{"compound": "monoclinic HfO₂", "space_group": "P2₁/c", "system": "N atom occupying an O lattice site, charge 0, spin 1/2, on the O site with 3 Hf at a mean 2.08 Å, about C1 symmetry, nucleus: N with 3 Hf at 2.10 to 2.18 Å, part of the defect and with the most spin", "method": "HSE06", "remark": "this charge is never the stable one", "local p-channel spin population (PAW-sphere projection) [electrons]": 0.509}
{"compound": "alpha-quartz SiO₂", "space_group": "P3₂21", "system": "Mg atom occupying a Si lattice site paired with a B atom occupying a Si lattice site, charge -2, spin 1/2, about C1 symmetry, nucleus: O with 1 B at 1.47 Å and 1 Mg at 2.00 Å, with the most spin", "method": "HSE06", "local p-channel spin population (PAW-sphere projection) [electrons]": 0.704}